First-principles data

Compound  Case  Functional  Remark  Result
the aqueous oxidation of the Si-Si bond of Si(OH)3-SiH3 (a cluster model of silicon) by H2O2  no further explicit waters, etchant at 1 mol/L, multistep oxidation  PBE0-D3(BJ)/SMD//B3LYP-D4  this method missed its lab check  G_rel of the reactant complex (RC) at 25 °C, with the infinitely separated reactants set to zero 18.5 kJ mol⁻¹; relative Gibbs energy of TS1 (Si-O bond forming and H transfer, 25 °C, separated reactants taken as zero) 121.3 kJ mol⁻¹; Gibbs free energy change for forming the intermediate adduct from the separated reactants at 25 °C 77.2 kJ mol⁻¹; Gibbs free energy of TS2 (Si–O formation, Si–Si and O–O cleavage, H transfer) relative to the separated reactants at 25 °C 89.9 kJ mol⁻¹; Gibbs free energy of the product complex relative to the separated reactants at 25 °C -515.4 kJ mol⁻¹
elementary step cyclo[CCCH2CH2CHCHCH2CH]* + O* -> cyclo[CCCH2CHCHCHCH2CH]* + OH* on the Rh(211) surface  -  harmonic transition-state theory on optB88-vdW//rev-vdW-DF2  the same calculation in rev-vdW-DF2 missed its lab check on barriers  log10 of the forward rate constant in s⁻¹ at 200 °C, per site at unit coverages -1.6; log10 of the forward rate constant in s⁻¹ at 300 °C, per site at unit coverages 1.0; log10 of the forward rate constant in s⁻¹ at 400 °C, per site at unit coverages 2.8; log10 of the reverse rate constant in s⁻¹ at 300 °C, per site at unit coverages -1.0